Task: estimate the r2SCAN meta-GGA result for Cd<sub>2</sub>BiSbO<sub>6</sub> in R-3, rhombohedral (lattice parameters set to Zn<sub>2</sub>BiSbO<sub>6</sub> values).
Answer: computed electronic band gap 2.5 eV

Q: What does DFT (PBEsol) give for HgTl<sub>2</sub>PbCl<sub>4</sub> in C2/m, monoclinic ((100) in-plane biaxial strain of -3%, no out-of-plane cell relaxation)?
A: The computed electronic band gap is 1.3 eV.